Simulation summary

DFT (r2SCAN) gives a Zn atom (neighbours O at 1.91, 2.01, 2.03 and 2.06 Å; nearest metal Zn at 2.74 Å; 5.19 Å from the defect) at an O vacancy (charge +1; the missing O was bonded to 4 Zn; nearest metals Zn at 1.6 Å, Zn at 2.1 Å, Zn at 2.7 Å, Zn at 2.7 Å and Ga at 3.2 Å) in a-GaZnO (Ga:Zn = 1:5) (remark: not checked against measurements; a learned potential made the glass; the isotropic part lacks core polarization; this form is never the stable one in HSE06) an isotropic ⁶⁷Zn hyperfine coupling of 10.9 MHz, a principal ⁶⁷Zn hyperfine value (smallest in size) of 10.1 MHz, a principal ⁶⁷Zn hyperfine value (middle in size) of 10.8 MHz and a principal ⁶⁷Zn hyperfine value (largest in size) of 11.7 MHz.

HSE06 on r2SCAN geometries predicts that a Zn atom (neighbours O at 1.97, 2.03, 2.09 and 2.10 Å; H at 1.70 Å; nearest metal Zn at 2.95 Å; 1.7 Å from the defect) at interstitial H (charge 0; as H on metal; nearest metals Zn at 1.7 Å, In at 2.3 Å, Zn at 2.5 Å, Ga at 2.6 Å and Ga at 3.2 Å) in amorphous oxide with a metal composition of In:Ga:Zn = 1:3:6 (remark: a learned potential made the glass; the structure isn't a minimum in HSE06; the isotropic part lacks core polarization; this form is never the stable one in HSE06) has an isotropic ⁶⁷Zn hyperfine coupling of -52.9 MHz, a principal ⁶⁷Zn hyperfine value (smallest in size) of -36.7 MHz, a principal ⁶⁷Zn hyperfine value (middle in size) of -54.2 MHz and a principal ⁶⁷Zn hyperfine value (largest in size) of -67.8 MHz.

DFT (r2SCAN) gives a Zn atom (neighbours O at 1.85, 1.96, 1.99 and 2.04 Å; nearest metal In at 3.08 Å; 3.91 Å from the defect) at interstitial H (charge 0; as H on metal; nearest metals Zn at 1.7 Å, Zn at 1.7 Å, Ga at 3.0 Å, Zn at 3.3 Å and In at 3.4 Å) in amorphous InGaZnO4 of low density (5.53 g/cm³) (remark: a learned potential made the glass; the structure isn't a minimum in HSE06; the isotropic part lacks core polarization; this form is never the stable one in HSE06) an isotropic ⁶⁷Zn hyperfine coupling of 11.7 MHz, a principal ⁶⁷Zn hyperfine value (smallest in size) of 8.8 MHz, a principal ⁶⁷Zn hyperfine value (middle in size) of 10.4 MHz and a principal ⁶⁷Zn hyperfine value (largest in size) of 15.8 MHz.

DFT (r2SCAN) predicts that a Zn atom (neighbours O at 1.91, 1.91 and 1.93 Å; nearest metal Zn at 2.91 Å; 2.23 Å from the defect) at an O vacancy (charge +1; the missing O was bonded to 2 Ga and 1 Zn; nearest metals Ga at 1.8 Å, Zn at 2.2 Å, Ga at 2.9 Å, Zn at 2.9 Å and Ga at 3.2 Å) in a-GaZnO (Ga:Zn = 1:1) (remark: not checked against measurements; a learned potential made the glass; the isotropic part lacks core polarization; this form is never the stable one in HSE06) has an isotropic ⁶⁷Zn hyperfine coupling of 32.1 MHz, a principal ⁶⁷Zn hyperfine value (smallest in size) of 27.2 MHz, a principal ⁶⁷Zn hyperfine value (middle in size) of 31.2 MHz and a principal ⁶⁷Zn hyperfine value (largest in size) of 38.0 MHz.

LAK on r2SCAN geometries predicts that a Zn atom (neighbours O at 1.85, 1.93 and 1.99 Å; nearest metal Zn at 2.96 Å; 1.96 Å from the defect) at an O vacancy (charge +1; the missing O was bonded to 1 Ga and 2 Zn; nearest metals Ga at 1.7 Å, Zn at 2.0 Å, Zn at 2.1 Å, Zn at 3.0 Å and Ga at 3.5 Å) in amorphous oxide with a metal composition of In:Ga:Zn = 2:1:3 (remark: not checked against measurements; a learned potential made the glass; the isotropic part lacks core polarization; this form is never the stable one in HSE06) has an isotropic ⁶⁷Zn hyperfine coupling of 29.5 MHz, a principal ⁶⁷Zn hyperfine value (smallest in size) of 24.2 MHz, a principal ⁶⁷Zn hyperfine value (middle in size) of 26.7 MHz and a principal ⁶⁷Zn hyperfine value (largest in size) of 37.6 MHz.

LAK on r2SCAN geometries gives a Zn atom (neighbours O at 1.86, 1.98, 2.03 and 2.08 Å; nearest metal Ga at 2.67 Å; 4.87 Å from the defect) at an O vacancy holding one H (charge 0; as H on metal; the missing O was bonded to 3 Ga; nearest metals Ga at 1.6 Å, Ga at 1.8 Å, Ga at 2.0 Å, Ga at 3.5 Å and Ga at 3.5 Å) in a-GaZnO (Ga:Zn = 5:1) (remark: not checked against measurements; a learned potential made the glass; the structure isn't a minimum in HSE06; the isotropic part lacks core polarization; this form is never the stable one in HSE06) an isotropic ⁶⁷Zn hyperfine coupling of 13.4 MHz, a principal ⁶⁷Zn hyperfine value (smallest in size) of 12.5 MHz, a principal ⁶⁷Zn hyperfine value (middle in size) of 12.9 MHz and a principal ⁶⁷Zn hyperfine value (largest in size) of 14.7 MHz.

DFT (r2SCAN) gives a Zn atom (neighbours O at 1.96, 1.96, 2.00 and 2.00 Å; H at 1.69 Å; nearest metal Zn at 2.96 Å; 1.69 Å from the defect) at interstitial H (charge 0; as H on metal; nearest metals Zn at 1.7 Å, In at 2.1 Å, In at 2.5 Å, Zn at 2.9 Å and Zn at 3.0 Å) in a-InZnO (In:Zn = 1:2) (remark: a learned potential made the glass; the structure isn't a minimum in HSE06; the isotropic part lacks core polarization; this form is never the stable one in HSE06) an isotropic ⁶⁷Zn hyperfine coupling of -57.1 MHz, a principal ⁶⁷Zn hyperfine value (smallest in size) of -40.7 MHz, a principal ⁶⁷Zn hyperfine value (middle in size) of -54.2 MHz and a principal ⁶⁷Zn hyperfine value (largest in size) of -76.4 MHz.

HSE06 on r2SCAN geometries predicts that a Zn atom (neighbours O at 1.85, 1.92 and 2.02 Å; H at 1.65 Å; nearest metal Zn at 2.85 Å; 1.65 Å from the defect) at interstitial H (charge 0; as H on metal; nearest metals Zn at 1.6 Å, Zn at 2.1 Å, Zn at 2.8 Å, Zn at 3.2 Å and In at 3.3 Å) in amorphous oxide with a metal composition of In:Ga:Zn = 1:1:2 (remark: a learned potential made the glass; the structure isn't a minimum in HSE06; the isotropic part lacks core polarization; this form is never the stable one in HSE06) has an isotropic ⁶⁷Zn hyperfine coupling of -2.1 MHz, a principal ⁶⁷Zn hyperfine value (smallest in size) of -4.2 MHz, a principal ⁶⁷Zn hyperfine value (middle in size) of 24.3 MHz and a principal ⁶⁷Zn hyperfine value (largest in size) of -26.3 MHz.

LAK on r2SCAN geometries gives a Zn atom (neighbours O at 1.86, 1.93 and 2.20 Å; nearest metal Ga at 2.62 Å; 1.65 Å from the defect) with the most spin in its sphere at an O vacancy (charge +1; the missing O was bonded to 1 Ga and 2 Zn; nearest metals Zn at 1.6 Å, Ga at 2.0 Å, Zn at 2.2 Å, Ga at 3.2 Å and In at 3.6 Å) in amorphous In-Ga-Zn oxide (In:Ga:Zn = 1:4:1) (remark: not checked against measurements; a learned potential made the glass; the isotropic part lacks core polarization; this form is never the stable one in HSE06) an isotropic ⁶⁷Zn hyperfine coupling of 341 MHz, a principal ⁶⁷Zn hyperfine value (smallest in size) of 326 MHz, a principal ⁶⁷Zn hyperfine value (middle in size) of 331 MHz and a principal ⁶⁷Zn hyperfine value (largest in size) of 366 MHz.

LAK on r2SCAN geometries predicts that a Zn atom (neighbours O at 1.89, 1.90 and 1.94 Å; nearest metal Zn at 2.94 Å; 1.88 Å from the defect) at an O vacancy (charge +1; the missing O was bonded to 1 In, 1 Ga and 2 Zn; nearest metals Ga at 1.6 Å, Zn at 1.9 Å, Zn at 2.3 Å, In at 2.7 Å and Ga at 3.5 Å) in amorphous oxide with a metal composition of In:Ga:Zn = 1:3:2 (remark: not checked against measurements; a learned potential made the glass; the isotropic part lacks core polarization; this form is never the stable one in HSE06) has an isotropic ⁶⁷Zn hyperfine coupling of 11.5 MHz, a principal ⁶⁷Zn hyperfine value (smallest in size) of 3.2 MHz, a principal ⁶⁷Zn hyperfine value (middle in size) of 7.5 MHz and a principal ⁶⁷Zn hyperfine value (largest in size) of 23.6 MHz.

LAK on r2SCAN geometries predicts that a Zn atom (neighbours O at 1.89, 1.95, 1.97 and 2.08 Å; nearest metal Ga at 3.04 Å; 4.85 Å from the defect) at an O vacancy (charge +1; the missing O was bonded to 2 Ga and 2 Zn; nearest metals Ga at 1.7 Å, Zn at 2.4 Å, Zn at 2.7 Å, Ga at 2.9 Å and Zn at 3.3 Å) in a-GaZnO (Ga:Zn = 1:2) (remark: not checked against measurements; a learned potential made the glass; it may ionize in a larger cell; the isotropic part lacks core polarization; this form is never the stable one in HSE06) has an isotropic ⁶⁷Zn hyperfine coupling of 11.4 MHz, a principal ⁶⁷Zn hyperfine value (smallest in size) of 10.6 MHz, a principal ⁶⁷Zn hyperfine value (middle in size) of 11.2 MHz and a principal ⁶⁷Zn hyperfine value (largest in size) of 12.5 MHz.

LAK on r2SCAN geometries gives a Zn atom (neighbours O at 1.90, 1.98 and 2.00 Å; nearest metal Zn at 2.80 Å; 1.89 Å from the defect) with the most spin in its sphere at an O vacancy holding one H (charge 0; as H on metal; the missing O was bonded to 1 In and 3 Zn; nearest metals Zn at 1.9 Å, Zn at 2.0 Å, In at 2.2 Å, Zn at 2.2 Å and Zn at 3.1 Å) in amorphous In-Ga-Zn oxide (In:Ga:Zn = 5:1:6) (remark: not checked against measurements; a learned potential made the glass; it may ionize in a larger cell; the isotropic part lacks core polarization; this form is never the stable one in HSE06) an isotropic ⁶⁷Zn hyperfine coupling of 264 MHz, a principal ⁶⁷Zn hyperfine value (smallest in size) of 253 MHz, a principal ⁶⁷Zn hyperfine value (middle in size) of 255 MHz and a principal ⁶⁷Zn hyperfine value (largest in size) of 283 MHz.

DFT (r2SCAN) gives a Zn atom (neighbours O at 1.84, 1.89 and 2.01 Å; nearest metal Zn at 2.82 Å; 2.4 Å from the defect) at an O vacancy (charge +1; the missing O was bonded to 1 In and 3 Zn; nearest metals In at 1.7 Å, Zn at 2.2 Å, Zn at 2.4 Å, Zn at 2.9 Å and Zn at 3.3 Å) in a-InZnO (In:Zn = 1:1) (remark: not checked against measurements; a learned potential made the glass; it may ionize in a larger cell; the isotropic part lacks core polarization; this form is never the stable one in HSE06) an isotropic ⁶⁷Zn hyperfine coupling of 8.2 MHz, a principal ⁶⁷Zn hyperfine value (smallest in size) of 1.6 MHz, a principal ⁶⁷Zn hyperfine value (middle in size) of 6.6 MHz and a principal ⁶⁷Zn hyperfine value (largest in size) of 16.3 MHz.

HSE06 on r2SCAN geometries gives a Zn atom (neighbours O at 1.89, 1.98, 2.03 and 2.06 Å; H at 1.98 Å; nearest metal Zn at 2.95 Å; 1.98 Å from the defect) at interstitial H (charge 0; as H on metal; nearest metals Zn at 1.8 Å, Zn at 2.0 Å, In at 2.3 Å, In at 3.0 Å and Zn at 3.1 Å) in a-InZnO (In:Zn = 1:3) (remark: a learned potential made the glass; the structure isn't a minimum in HSE06; the isotropic part lacks core polarization; this form is never the stable one in HSE06) an isotropic ⁶⁷Zn hyperfine coupling of -33.6 MHz, a principal ⁶⁷Zn hyperfine value (smallest in size) of -26.7 MHz, a principal ⁶⁷Zn hyperfine value (middle in size) of -34.8 MHz and a principal ⁶⁷Zn hyperfine value (largest in size) of -39.4 MHz.

LAK on r2SCAN geometries predicts that a Zn atom (neighbours O at 1.93, 1.95 and 2.04 Å; H at 1.92 Å; nearest metal Zn at 2.95 Å; 1.92 Å from the defect) at an O vacancy holding one H (charge 0; as H on metal; the missing O was bonded to 2 Ga and 1 Zn; nearest metals Zn at 1.9 Å, Ga at 2.0 Å, Ga at 2.5 Å, Ga at 2.7 Å and Ga at 3.2 Å) in a-GaZnO (Ga:Zn = 2:1) (remark: not checked against measurements; a learned potential made the glass; the isotropic part lacks core polarization; this form is never the stable one in HSE06) has an isotropic ⁶⁷Zn hyperfine coupling of 14.5 MHz, a principal ⁶⁷Zn hyperfine value (smallest in size) of 12.3 MHz, a principal ⁶⁷Zn hyperfine value (middle in size) of 12.9 MHz and a principal ⁶⁷Zn hyperfine value (largest in size) of 18.4 MHz.

DFT (r2SCAN) predicts that a Zn atom (neighbours O at 1.94, 1.95 and 1.95 Å; nearest metal Zn at 2.74 Å; 2.08 Å from the defect) at an O vacancy (charge +1; the missing O was bonded to 4 Zn; nearest metals Zn at 2.0 Å, Zn at 2.1 Å, Zn at 2.2 Å, Zn at 3.2 Å and Zn at 3.3 Å) in amorphous In-Ga-Zn oxide (In:Ga:Zn = 1:1:4) (remark: not checked against measurements; a learned potential made the glass; the isotropic part lacks core polarization; this form is never the stable one in HSE06) has an isotropic ⁶⁷Zn hyperfine coupling of 165 MHz, a principal ⁶⁷Zn hyperfine value (smallest in size) of 155 MHz, a principal ⁶⁷Zn hyperfine value (middle in size) of 157 MHz and a principal ⁶⁷Zn hyperfine value (largest in size) of 182 MHz.